Formula; Space group; Functional; Remark; Conduction-band effective mass [m_e]
Mg2HfS3O; Cm; HSE06 hybrid DFT; doubtful; 1.57